Simulation summary

formula & space group & system & theory & remark & ω_max(Γ) [cm⁻¹] \\
\hline
CsCl-type MgTl & - & - & PET-MAD-S 1.6 (machine-learned potential) & without LO-TO splitting & 147 \\
BaPbSn2O6 & #123 & - & SevenNet-l3i5 (machine-learned potential) & without LO-TO splitting & 667 \\
InAlO3 & - & atomically thin sheet & DFT-PBEsol & without LO-TO splitting & 664 \\
ordered In0.5Al0.5Sb & #156 & - & DFT (LDA) & without LO-TO splitting & 312 \\